According to HSE12s, Heusler ScCu₂In [Fm3̄m] ((001) biaxial strain, ε = +2%) (remark: without LO-TO splitting) has a highest-frequency Γ mode without LO–TO splitting of 237 1/cm.

At the DFT (PBEsol) level, CsRbAuF6 [Cm] shows a G_Hill of 9.00 GPa, a Hill-averaged Young's modulus of 23.40 GPa, a Poisson's ratio (Voigt–Reuss–Hill average) of 0.300, a longitudinal acoustic velocity (polycrystalline average) of 2.415 km s⁻¹, a polycrystalline transverse sound velocity of 1.292 km s⁻¹ and a θD^el of 163.6 K.

According to PET-OMAD-S (machine-learned potential), beta-Ga₂Se₃ [Cc] (remark: without LO-TO splitting) has a highest-frequency Γ mode without LO–TO splitting of 280 1/cm.

According to DFT (PBEsol), HfMoCo₄ [F4̄3m] has a bulk modulus B0 of 253 GPa.

At the SevenNet-l3i5+D3(BJ) (machine-learned potential) level, LaAuO₃ [P2₁/m] shows a G_Hill of 29.50 GPa, a Hill-averaged Young's modulus of 80.69 GPa, a Poisson's ratio (Voigt–Reuss–Hill average) of 0.367, a longitudinal acoustic velocity (polycrystalline average) of 4.181 km s⁻¹, a polycrystalline transverse sound velocity of 1.914 km s⁻¹ and a θD^el of 255.8 K.

At the HSE12s level, BeZn₂Se₂Te [P3m1] shows a computed Eg of 2.45 eV.

According to WC, FeGa2Te4 [P-42m] (-3.6% uniaxial strain along [001], other dimensions held) (remark: not the ground state) has a computed Eg of 0.00 eV.

At the r2SCAN meta-GGA level, In₂BiSbSe₄ [P2/m] shows a cell length a of 7.344 Å, a lattice parameter b of 4.238 Å, a unit cell dimension c of 7.557 Å, a calculated density of 6.535 g/cm^3, an average distance from each atom to its closest neighbor of 2.986 Å and a conventional unit-cell parameter β of 108.8 °.